Task: estimate the HSE06 hybrid DFT result for the (100) surface plane of ordered Cd0.2Zn0.8O (I-4) (11.0 Å slab).
Answer: surface formation energy 1.45 J/m2

Q: What does HSE06 hybrid DFT give for the (110) surface plane of Al3 As1 P1 Sb1 (C222_1) (11.0 Å slab)?
A: The E_vac − E_VBM is 4.47 eV.

Q: What does r2SCAN+D3(BJ) give for an isolated sheet of Hf1 Nb2 S8 Ta1 (C2/m) (2L)?
A: The mean nearest-neighbour distance is 2.468 Å, the thickness excluding van der Waals radii is 9.015 Å and the avg. interlayer spacing is 5.894 Å.

Task: estimate the mBEEF result for a neutral La monovacancy in La1 Mg1 Sn1 (P4/nmm) (24-atom host supercell).
Answer: electronic DOS in a window of about ±0.4 eV centered on the Fermi energy 0.610 states/eV per atom

Task: estimate the HSE06 hybrid DFT result for Co1 Mg1 Sn1 (P4/nmm) (remark: doubtful).
Answer: atomic volume 19.4 Å3/atom

Task: estimate the HSE06 hybrid DFT result for a (10-10) film of Y3NiIn5 (about 13 Å thick (on the ordered crystal's own axes), with Ga for the outermost In).
Answer: calculated Eg 0.00 eV

Q: What does rMS-RPBEl give for Ti substituting for V (8-fold site) in V5B2C (I4/mcm) (10% Ti)?
A: The electronic DOS in a window of about ±0.4 eV centered on the Fermi energy is 0.532 states/eV per atom.

Q: What does r2SCAN+SOC give for Pt2GeSi2 (P21/m)?
A: The electronic DOS in a window of about ±0.2 eV centered on the Fermi energy is 0.304 states/eV per atom.

Q: What does r2SCAN meta-GGA give for a Br atom occupying a S lattice site (site 4 of 4) in In5 Rb1 S8 (C2/m) (1 in every 16 substituted)?
A: The a is 19.49 Å, the b lattice parameter is 3.861 Å, the c is 9.613 Å, the average distance from the dopant site to its 3 nearest neighbors is 2.948 Å and the relative change in mean atomic volume is 2.926 %.

Q: What does r2SCAN-L give for a Cd atom occupying an Ag lattice site (next to 5 Ag and 5 Sc) in Ag3 Au1 Sc2 (P4mm) (1 in every 12 substituted) (remark: doubtful: it includes the strain energy of another functional's geometry)?
A: The energy of substitution is 0.05 eV.

Task: estimate the r2SCAN meta-GGA result for P4 Rh6 Yb1 (P3) (remark: doubtful).
Answer: electronic DOS in a window of about ±0.4 eV centered on the Fermi energy 1.628 states/eV per atom

Task: estimate the RPA@r2SCAN result for Ca1 F12 Sr1 Ti2 (R-3m) (remark: doubtful: the cell and its end members may not have kept one structure).
Answer: energy relative to the composition-weighted average of SrTiF6 and CaTiF6 in their R-3m forms -0.100 meV per atom

Q: What does r2SCAN+D3(BJ) give for a Bi atom occupying a Se lattice site (site 1 of 3) in Se6 Ta1 Te2 W3 (Pmm2) (x_Bi = 4.17%)?
A: The a is 3.409 Å, the b lattice parameter is 13.30 Å, the c is 5.914 Å, the average distance from the dopant site to its 3 nearest neighbors is 2.838 Å and the relative change in mean atomic volume is 0.769 %.

Task: estimate the r2SCAN meta-GGA result for In4 Mg5 Pd4 (I4/m).
Answer: formation energy -0.46 eV atom⁻¹

Q: What does GGA-PBEsol give for a Ra atom occupying a La lattice site in a sheet of I1 La1 Tl1 (1 in every 8 substituted) (remark: doubtful: the moment doesn't fit the electron count, so bands are partly filled on this k-mesh)?
A: The M_tot per cell is 0.552 μB and the maximum spin magnetic moment on a single atom is 0.031 μB.

Task: estimate the r2SCAN meta-GGA result for a Cr atom occupying a Ti lattice site in Ir1 Si1 Ti1 (Pnma) (1 in every 8 substituted).
Answer: a 6.242 Å, b lattice parameter 3.852 Å, c 7.191 Å, average distance from the dopant site to its 11 nearest neighbors 2.798 Å and relative change in mean atomic volume -0.319 %

Task: estimate the r2SCAN meta-GGA result for an isolated sheet of Mo4 S4 Se6 W1 (remark: doubtful).
Answer: CBM depth below vacuum 4.25 eV

Task: estimate the HSE06 hybrid DFT result for the (101) surface plane of Fe1 Pt4 Zn1 (P4/mmm) (10.6 Å slab).
Answer: calculated Eg 0.00 eV

Q: What does HSE06 hybrid DFT give for Mo substituting for Ti (site 2 of 2) in Ti3C2N (C2/m) (1 in 15) (remark: doubtful: it includes the strain energy of another functional's geometry)?
A: The energy of substitution is 2.45 eV.

Task: estimate the AM05 result for the (110) surface plane of Nb2 Ti1 V1 (F-43m) (9.0 Å slab).
Answer: net magnetization 0.33 Bohr magnetons per atom

Task: estimate the r2SCAN meta-GGA result for the (10-10) surface plane of Al1 Ga2 Ni4 Y1 (R-3m) (5.8 Å slab).
Answer: surface formation energy 1.81 J/m2

Q: What does GGA-PBEsol give for Co1 Ir1 Nb2 Pb2 (P-4m2)?
A: The average electron effective mass is 0.31 mₑ.

Task: estimate the GGA-PBEsol result for Se substituting for S in NbS (P-6m2) (12.5% Se) (remark: doubtful: the cells may differ in a second way, such as a distortion that only some of them made, so their differences needn't come from the stated change).
Answer: electronic DOS in a window of about ±0.4 eV centered on the Fermi energy 0.577 states/eV per atom

Task: estimate the r2SCAN meta-GGA result for the (010) surface plane of In5 Se1 (Cm) (3.8 Å slab) (remark: doubtful: the cells may differ in a second way, such as a distortion that only some of them made, so their differences needn't come from the stated change).
Answer: vacuum work function 4.25 eV

Q: What does r2SCAN+D3(BJ) give for Br substituting for S (site 4 of 5) in Ga8Te3S5 (P1) (1 in 10)?
A: The calculated maximum gap around the Fermi energy is 0.526 eV and the calculated highest occupied to lowest unoccupied eigenvalue gap is 0.000 eV.

Task: estimate the GGA-PBEsol result for the (11-20) surface plane of Al3 Cu1 Ti4 (R3m) (5.7 Å slab) (remark: doubtful: the cells may differ in a second way, such as a distortion that only some of them made, so their differences needn't come from the stated change).
Answer: vacuum work function 3.71 eV

Task: estimate the r2SCAN meta-GGA result for a neutral Pd-on-Ca antisite defect in Au1 Ca2 Pd3 Si4 (P-4m2) (30-atom host supercell, chemical potentials taken from the elemental phases) (remark: doubtful: it includes the strain energy of another functional's geometry).
Answer: formation energy 2.41 eV

Task: estimate the HSE06 hybrid DFT result for I2 P1 Sb1 Sr4 (P2/m).
Answer: calculated Eg 1.75 eV

Task: estimate the DFT-LDA result for a P atom occupying a Te lattice site (site 4 of 4) in Ge8 S1 Se3 Te4 (Pm) (1 in every 8 substituted) (remark: doubtful: it includes the strain energy of another functional's geometry).
Answer: energy of substitution 0.48 eV

Q: What does HSE06 hybrid DFT give for the (100) surface plane of Al1 B1 Cu2 Se4 (I-4) (8.1 Å slab)?
A: The mean nearest-neighbour distance is 2.152 Å, the film thickness measured between the outermost atomic centers is 8.682 Å and the smallest interatomic separation is 1.878 Å.

Q: What does HSE06 hybrid DFT give for YbBr2 (Pnnm) (remark: doubtful: two programs disagree under PBEsol; 4f levels left out)?
A: The calculated minimum direct band gap is 5.768 eV.

Task: estimate the GGA-PBEsol result for Br substituting for O (1-fold site) in CuSeO4 (Pnma) (1 in 32) (remark: doubtful).
Answer: electronic DOS in a window of about ±0.4 eV centered on the Fermi energy 0.213 states/eV per atom, spin polarisation near the Fermi level -27.26 %, M_tot per cell 2.946 μB and maximum spin magnetic moment on a single atom 0.548 μB